Computed values

[PET-MAD, on structures that it relaxed and DFT didn't] Ca3Ni4As4 (013) surface in Immm, no. 71 (remark: on (013), C next to Ca, H to Ni): MLIP energy of adjacent coadsorbed CH4 fragments (MLIP-relaxed structures) = 0.23 eV
[PET-MAD, on structures that it relaxed and DFT didn't] CaLaCrMoO6 in Pc, (010) surface (remark: on (010), C next to Cr, H to O): MLIP energy of adjacent coadsorbed CH4 fragments (MLIP-relaxed structures) = 0.70 eV